crystal	measured	theory	remark	result
VPt₂/GaN (0001̄) stack	-	DFT (r2SCAN)	-	interfacial energy σ 1.66 J m⁻²
Ir (111)/Ga₂O₃ (100) (β-gallia type)	Ir on Ga2O3 (β): Schottky barrier for electrons = 1.29 eV (n-type, e-beam evaporated contact, ideality factor 1.45, I-V)	r2SCAN+rVV10 with HSE06 band edges	-	n-type Schottky barrier height 0.92 eV
tetragonal TaO₂ (100)/monoclinic Ba₂ZnO₃ (010) interface	-	r2SCAN+rVV10	this method failed a lab check: work of separation	W_sep 0.45 J m⁻²
C40 TaGe₂ (101̄0)/cubic AlP (110) interface	-	r2SCAN+rVV10	-	shortest distance across the interface 2.39 Å; interface dipole barrier -0.70 eV